Calculations on SiH4* → SiH3* + H* on Si-terminated tetragonal MoSi2(112) with 16.9 preadsorbed Si atoms/nm² (slab area 1.24 × 10⁻¹⁴ cm² per cell) with rev-vdW-DF2 (remark: the layer has a lower arrangement that the search missed; the surface itself rearranges; counts from the reactant's rearranged layer) yield a r(Si···H) of the scissile bond in the transition structure of 1.62 Å, a magnitude of the TS imaginary frequency with the slab atoms held fixed of 311 cm^-1, a q_Bader(ads) at the TS of -0.11 e and a zero-point energy contribution to the forward activation barrier of -0.06 eV.
With rev-vdW-DF2, we obtain for cleavage of hydrogen from surface-bound SiH3F, with SiH2F and H both staying adsorbed, on NiSi2(111) terminated by silicon a r(Si···H) of the scissile bond in the transition structure of 1.83 Å, a magnitude of the TS imaginary frequency with the slab atoms held fixed of 300 cm^-1, a q_Bader(ads) at the TS of -0.36 e and a zero-point energy contribution to the forward activation barrier of -0.08 eV.
With rev-vdW-DF2, we obtain for SiHF2* dissociation to SiF2* + H* at the (111) surface of iridium (remark: the saddle is mainly another motion than the bond's breaking) a r(Si···H) of the scissile bond in the transition structure of 1.51 Å, a magnitude of the TS imaginary frequency with the slab atoms held fixed of 49 cm^-1, a q_Bader(ads) at the TS of 0.41 e and a zero-point energy contribution to the forward activation barrier of -0.01 eV.
Calculations on cleavage of hydrogen from surface-bound SiH2CH3, with SiHCH3 and H both staying adsorbed, on TaSi2(10-12) terminated by silicon with rev-vdW-DF2 (remark: further bonds break past the saddle) yield a r(Si···H) of the scissile bond in the transition structure of 2.09 Å, a magnitude of the TS imaginary frequency with the slab atoms held fixed of 348 cm^-1, a q_Bader(ads) at the TS of -0.59 e and a zero-point energy contribution to the forward activation barrier of -0.07 eV.
With rev-vdW-DF2, we obtain for the elementary step *SiH3N(C(CH3)(NCH3))(CH3) → *SiH2N(C(CH3)(NCH3))(CH3) + *H over CoSi2(111) (Si-terminated) (remark: the saddle is mainly another motion than the bond's breaking) a r(Si···H) of the scissile bond in the transition structure of 1.53 Å, a magnitude of the TS imaginary frequency with the slab atoms held fixed of 115 cm^-1, a q_Bader(ads) at the TS of -0.34 e and a zero-point energy contribution to the forward activation barrier of -0.02 eV.
Calculations on SiHF2* dissociation to SiF2* + H* at the (0001) surface of ruthenium with rev-vdW-DF2 yield a r(Si···H) of the scissile bond in the transition structure of 2.24 Å, a magnitude of the TS imaginary frequency with the slab atoms held fixed of 328 cm^-1 and a q_Bader(ads) at the TS of 0.08 e.
With rev-vdW-DF2, we obtain for SiHI2* dissociation to SiI2* + H* on Si-terminated PtSi(011) (cell axes ordered b < a < c) a r(Si···H) of the scissile bond in the transition structure of 2.00 Å, a magnitude of the TS imaginary frequency with the slab atoms held fixed of 186 cm^-1, a q_Bader(ads) at the TS of -0.25 e and a zero-point energy contribution to the forward activation barrier of -0.07 eV.
With rev-vdW-DF2, we obtain for SiHCl* dissociation to SiCl* + H* on Si-terminated IrSi(011) (cell axes ordered b < a < c) (remark: the saddle has no imaginary mode on a rigid slab) a r(Si···H) of the scissile bond in the transition structure of 2.36 Å, a q_Bader(ads) at the TS of 0.23 e and a zero-point energy contribution to the forward activation barrier of -0.04 eV.